{"compound": "Ti2Cr2AlGa11", "space_group": "Fmm2", "method": "GGA-PBEsol", "formation energy [eV/atom]": -0.2}